compound & symmetry & case & functional & remark & result \\
\hline
TiO$_{2}$ & #136 & rutile-type, [110] uniaxial tension, all other stress components relaxed & r2SCAN & past the first instability in r2SCAN & volume change (at 13.8% tensile strain) 12.3 %; volume change (at 15% tensile strain) 13.6 %; volume change (at 17.5% tensile strain) 16.1 %; volume change (at 20% tensile strain) 18.7 % \\
O-site vacancy in 1:1 Ga:Sn amorphous oxide (cation atomic ratio) & - & averaged across sites & DD-PBE0 & a learned potential made the glass; not checked against measurements & lowest single-hop barrier (charge +2, the vacancy moves) 0.71 eV \\
amorphous Ga-Zn oxide (Ga:Zn = 1:5) & - & O atom (neighbours Zn at 1.89 Å (which has 4 O), Ga at 1.90 Å (5 O), Zn at 1.94 Å (4 O); 3.5 Å from the defect) at an O vacancy (charge 0; the missing O was bonded to 1 Ga and 3 Zn; nearest metals Zn at 1.6 Å, Ga at 1.6 Å, Zn at 2.4 Å, Zn at 2.4 Å and Ga at 3.2 Å) & HSE06 ΔSCF on r2SCAN geometries & not checked against measurements; a learned potential made the glass & core-level O 1s binding-energy shift (relative to its element's mean in the defect-free film) -0.46 eV \\
an N vacancy with added F near the interface of Si3N4 on Si(001) & - & 3.7 Å into the amorphous Si3N4 from interface 1 & r2SCAN & one site in one model; not checked against measurements & binding energy (positive if bound) relative to a free F atom (charge +1 before and after) 4.30 eV; binding energy (positive if bound) relative to a free F atom (charge 0 before and after) 5.28 eV; binding energy (positive if bound) relative to a free F atom (Fermi level at the VBM of Si) 5.13 eV; binding energy (positive if bound) relative to a free F atom (Fermi level at mid-gap of Si) 5.28 eV; binding energy (positive if bound) relative to a free F atom (Fermi level at the CBM of Si) 5.03 eV \\
gaseous Zr(NMe2)3(OSiH3) & - & name: tris(dimethylamido)(siloxo)zirconium & ωB97X-D3(BJ) & - & Zr-N distance (center to ligand) 2.031 Å; Zr-O distance 1.991 Å; N-Zr-N angle 108 degrees; smallest N-Zr-O angle 110 degrees; largest N-Zr-O angle 111 degrees \\
amorphous 1:4:1 indium-gallium-zinc oxide & - & Ga atom (bonded to 4 O at 1.85 to 1.89 Å), pristine, quenched model 3 & r2SCAN & such values missed their lab check; a learned potential made the glass & quadrupole coupling C_Q of ⁷¹Ga 17.0 MHz; field-gradient asymmetry η 0.46 \\
hexafluorobutadiene adsorbed on a free monolayer of WS2 & - & non-dissociative adsorption, θ = 0.72 nm⁻² & ωB97M-V//r2SCAN+rVV10 & not checked against measurements & adsorption energy (negative if bound) -0.47 eV \\
borosilicate glass with four B to 15 Si (modelled as Si30B8O72) & - & reaction B-O + HCl → B-Cl + H-O of one molecule with one B-O bond, at one 1.37 Å bond picked for a low transition state, with the attacked B bonded to 3 O, and the leaving O to 1 B and 1 Si at an angle of 130° to the bond & r2SCAN+rVV10 & barely checked against measurements; the glass is a bond-switching model; probably about 0.2 eV too low, to judge by coupled cluster on molecules; the attacked bond doesn't fully break & transition-state energy (relative to the free gas and the empty glass) 0.42 eV; activation barrier (from the molecule's lowest state beside the bond) 0.88 eV \\